Compound	Space group	Case	Method	Remark	Result
Lu$_{5}$In	P4/mmm	-	HSE06 hybrid DFT	-	minimum optical phonon frequency ω$_{min}$ at the Γ point (imaginary modes negative) 41.11 1/cm
Rb$_{2}$Li$_{2}$GeO$_{4}$	C2/m	-	DFT (PBEsol)	-	transverse sound velocity v$_{t}$ of the polycrystalline aggregate 2.970 km/s; Debye temperature from elastic constants 425.4 K
MgLu$_{2}$SiO$_{6}$	R$\bar{3}$	-	DFT (PBEsol)	doubtful	hole effective mass (harmonic mean over directions) 2.176 m₀
ZnWO4	P2/c	-	HISS	-	theoretical band-gap energy 5.34 eV
Ag$_{2}$Ge$_{4}$Sb$_{5}$As	Cm	-	optB88-vdW	-	density of states N(E) averaged over approximately E$_{F}$ ± 0.4 eV 0.216 states/eV per atom
VTaCB	P$\bar{6}$m2	-	r2SCAN meta-GGA	-	theoretical band-gap energy 0.00 eV
GaB$_{4}$As$_{3}$PSb	P1	-	r2SCAN meta-GGA	-	density 5.212 g/cm^3; average distance from each atom to its closest neighbor 2.089 Å; lattice constant a 5.022 Å; b 6.102 Å; lattice constant c 6.115 Å; average nearest-neighbor distance around P (CN = 3) 1.990 Å
Li$_{2}$AgBiBr$_{6}$	R3	+3% biaxial strain in the (0001) plane	DFT (PBEsol)	-	minimum optical phonon frequency ω$_{min}$ at the Γ point (imaginary modes negative) 38.04 1/cm; mean electronic dielectric constant ε$_{∞}$ 5.000; directionally averaged long-wavelength refractive index 2.236; refractive index difference n$_{e}$ − n$_{o}$ -0.010
WRh	Pmma	+2.4% biaxial strain in the (010) plane	MN15-L	-	density of states N(E) averaged over approximately E$_{F}$ ± 0.2 eV 0.767 states/eV per atom; avg. Fermi velocity v$_{F}$ 5.224 10⁵ m/s
Li2Mg2AsP	P-4m2	1 + 1 superlattice	DFT-LDA	-	hole effective mass (harmonic mean over directions) 0.326 m₀; Voigt–Reuss–Hill shear modulus 42.37 GPa; modulus of elasticity (Hill average) 101.5 GPa; VRH Poisson's ratio 0.197; longitudinal sound velocity v$_{l}$ (polycrystalline) 6.581 km/s; transverse sound velocity v$_{t}$ of the polycrystalline aggregate 4.042 km/s
AuBiOTe	Cmme	-	r2SCAN meta-GGA	-	enthalpy of formation -0.57 eV atom⁻¹
BaCaH$_{2}$O$_{2}$At$_{2}$	Cm	-	HSE06 hybrid DFT	-	enthalpy of formation -1.99 eV atom⁻¹
MnIrCu2	I4/mmm	-	PBEsol+DMFT	-	theoretical band-gap energy 0.00 eV
LaBi4AgS8	R3m	on the lattice of LaIn4AgS8	HSE06 hybrid DFT	-	theoretical direct band gap 2.062 eV
In$_{6}$P$_{4}$SbAs	Cm	-	HSE06 hybrid DFT	-	theoretical band-gap energy 0.40 eV
Rb$_{2}$MnCl$_{4}$Br$_{2}$	I4/mmm	on the lattice of K2MnCl4Br2	PBEsol+U	-	magnetic moment 0.33 μB per atom